Computed values

hexagonal lanthanum sesquioxide [P3̄m1, #164], interstitial Ag atom / r2SCAN / closest silver–oxygen distance, charge state +3 2.28 Å / closest silver–oxygen distance, charge state +2 2.26 Å / closest silver–oxygen distance, charge state +1 2.43 Å / closest silver–oxygen distance, charge state -1 2.54 Å